Hf2Fe3Sn (P63/mmc, #194) was studied in DFT (r2SCAN), where its per-atom electron population of the occupied Hf(5d) states equals 3.1, its occupied Hf 5d band center relative to the Fermi level equals -2.34 eV, its per-atom electron population of the occupied Fe(3d) states equals 6.8, its occupied Fe 3d band center relative to the Fermi level equals -2.54 eV, its per-atom electron population of the occupied Sn(5s) states equals 1.3 and its occupied Sn 5s band center relative to the Fermi level equals -8.78 eV.
Sr2YMn3O8 (P4/mmm, #123) was studied in r2SCAN+U, where its Mn–O nearest-neighbor distance equals 1.93 Å, its Y–O nearest-neighbor distance equals 2.39 Å and its Sr–O nearest-neighbor distance equals 2.63 Å.
Ta6VW (I4/mmm, #139) was studied in DFT (r2SCAN), where its per-atom electron population of the occupied Ta(5d) states equals 4.0, its occupied Ta 5d band center relative to the Fermi level equals -1.88 eV, its per-atom electron population of the occupied V(3d) states equals 3.8, its occupied V 3d band center relative to the Fermi level equals -1.52 eV, its per-atom electron population of the occupied W(5d) states equals 5.1 and its occupied W 5d band center relative to the Fermi level equals -2.01 eV.
Within hybrid DFT (HSE06), CrTa2O6 (P-1, #2) is found to have a calculated band-gap energy of 1.17 eV.
CuAg4Ga4 (I4/mmm, #139) was studied in DFT (r2SCAN), where its E_form equals 0.07 eV atom⁻¹.
Within DFT (r2SCAN), CuMgScS3 (P21/m) is found to have a Cu–S nearest-neighbor distance of 2.26 Å, a Sc–S nearest-neighbor distance of 2.55 Å and a Mg–S nearest-neighbor distance of 2.64 Å.
Within DFT (r2SCAN), ScPd6Sn2 (C2/m, #12) is found to have an E_form of -0.65 eV atom⁻¹.
Li2Ag4InGa (P4/mmm) was studied in DFT (r2SCAN), where its wavelength of the dip in reflectivity equals 460 nm and its dip reflectivity R_dip equals 29 %.